Simulation summary

formula & symmetry & case & method & remark & result & measured \\
\hline
Ge2SSe & - & sheet, +2% uniaxial strain in its plane, at right angles to a shortest lattice vector, other dimensions held & HSE06@PBE & - & calculated energy gap 1.5 eV & - \\
Ga1 V3 & Cmmm & - & LAK & - & density of electronic states g(E) within roughly 0.2 eV on either side of the Fermi level 0.869 states/eV per atom; average vF 3.222 10⁵ m/s & - \\
Cd1 Fe2 O4 & I41/amd & (001) plane strained biaxially by -1% & DFT-PBEsol & - & a-axis lattice constant 5.965 Å; lattice parameter c 9.052 Å; calculated density 5.941 g/cm^3; average distance from each atom to its closest neighbor 2.007 Å; shortest Fe–neighbor distance in the first coordination shell 1.983 Å; first-shell Fe bond distance (max.) 2.076 Å & unstrained Cd1 Fe2 O4 (spinel, Fd-3m): density = 5.76 g/cm³ (X-ray density) \\
Al1 Ga1 O3 & R32 & +3.6% uniaxial strain parallel to [0001] & DFT-PBE & - & average transverse strain -0.672 % & - \\
Na1 Sn2 & I4/mmm & - & DFT-r2SCAN & - & formation energy from the elements -0.1 eV/atom & Na1 Sn2 (phase not stated): formation enthalpy = -20 kcal/mol, or -0.289 eV/atom (298 K) \\
Hf1 Si4 Ti2 V1 & Pmm2 & under an applied pressure of 2 GPa & DFT-r2SCAN & - & volume per atom 15 Å³/atom & - \\
ordered Zr0.25Ti0.75N & C2/m & - & DFT-PBEsol & - & volume per atom 10 Å³/atom & - \\
Al2 As1 Ga1 Sb2 & Imm2 & under an applied pressure of 6 GPa & DFT-PBEsol & without LO-TO splitting & ω_max(Γ) 389 cm^-1 & - \\
ordered Hf0.5Ti0.5Cl4 & P2 & - & PBE+D3(BJ) & doubtful & effective mass of electrons 4.83 m_0 & - \\
cubic CsSnCl3 & - & - & DFT (LDA) & - & Hill-averaged Poisson ratio 0.351; aggregate compressional wave velocity VP 3.741 km s⁻¹; shear sound speed (polycrystalline) 1.793 km s⁻¹; θD^el 189.5 K & - \\
6R-CaGe2 & R-3m & - & DFT (LDA) & - & single-crystal elastic constant C44 44.60 GPa; Hill-averaged Poisson ratio 0.233; aggregate compressional wave velocity VP 4.835 km s⁻¹; shear sound speed (polycrystalline) 2.852 km s⁻¹; θD^el 334.5 K & - \\
HfSi3O8 & P3 & - & HSE06@PBE & - & calculated energy gap 6.8 eV & - \\
F3 Y1 & Fm-3m & cell parameters taken from BiF3 & DFT-PBEsol & - & harmonic average of the effective mass of holes over crystal directions 2.628 m_0 & - \\
As4 La1 Sr2 Ta1 & C2/m & - & DFT-PBE & - & volume per atom 27 Å³/atom & - \\
Ag1 Pt6 Zn1 & P4/mmm & - & PET-OMAD-S (machine-learned potential) & - & Hill shear modulus 66.09 GPa; aggregate Young's modulus Y (VRH) 180.4 GPa; single-crystal elastic constant C11 274.2 GPa; single-crystal elastic constant C12 198.3 GPa; single-crystal elastic constant C13 195.2 GPa; single-crystal elastic constant C33 280.7 GPa & - \\
Hf1 Nb1 Si2 & Pmmm & - & DFT (LDA) & - & calculated energy gap 0.0 eV & - \\
In4 S1 Se1 Te2 & P3m1 & (0001) plane strained biaxially by -3% & PBE0 & - & calculated smallest direct gap 1.645 eV & - \\
Nb1 S2 Se2 W1 & - & 2D slab, +1.6% in-plane biaxial strain & LDA+SOC & doubtful & E_vac − EF 5.7 eV & - \\
La2 O8 Sb1 Ta1 & Cm & - & DFT-PBEsol & - & shortest O–neighbor distance in the first coordination shell 1.890 Å; first-shell O bond distance (max.) 2.093 Å & - \\
Nb1 S2 & - & 2D slab, cell parameters taken from MoS2 & DFT (LDA) & - & density of electronic states g(E) within roughly 0.2 eV on either side of the Fermi level 0.814 states/eV per atom & - \\
Ba2 O6 Pb1 Ti1 & Fm-3m & - & DFT-PBE & - & compression modulus 131 GPa & - \\
Hf4 Ni1 P1 & P4/mcc & - & DFT-PBE & - & formation energy from the elements -0.7 eV/atom & - \\
AgAlSSe & R3m & +3% biaxial strain in the (0001) plane & HSEsol & - & calculated smallest direct gap 0.163 eV & - \\
BSb & F-43m & - & DFT (LDA) & - & calculated density 6.302 g/cm^3; average distance from each atom to its closest neighbor 2.247 Å; a-axis lattice constant 5.189 Å; ⟨d⟩ from the Sb site to its 4 NNs 2.247 Å & - \\